DFT results

crystal & functional & remark & migration barrier of the pair of substitutional Hf and a vacancy on Rh sites (along [1-20]) [eV] & migration barrier of the Hf interstitial or interstitialcy (along [001]) [eV] \\
\hline
grain boundary diffusion of Hf along the Σ5 (210)[001] symmetric tilt grain boundary in fcc Rh & PBEsol & the same calculation in r2SCAN missed its lab check & 2.39 & 1.90 \\